Calculated properties

Compound  Symmetry  System  Theory  Calculated VBM–CBM gap [eV]  expt.
SrLa2Hg3  P4/mmm  -  r2SCAN+D3(BJ)  0.00  -
Zn2Cd2SeTe3  #38  -  GGA-PBEsol  0.43  -
Ti3HfC2N2  Cmmm  on the lattice of Ti3NbC2N2  r2SCAN+SOC  0.00  -
strontium pyroantimonate  #74  -  evGW0@r2SCAN  4.05  band gap 3.86 eV
ScTaP2  #141  -  r²SCAN  0.00  -
CdIn2GeSbAs3  #8  -1.5% uniaxial strain along [010]  r2SCAN+SOC  0.00  -
Cd8Al  #139  -  PBEsol+D3(BJ)  0.00  -
wurtzite gallium monoarsenide  #186  +3% biaxial strain in the (11-20) plane, other dimensions held  r2SCAN+D3(BJ)-ATM  0.43  unstrained GaAs (phase not stated): band gap 1.42 eV (298 K, direct, high purity)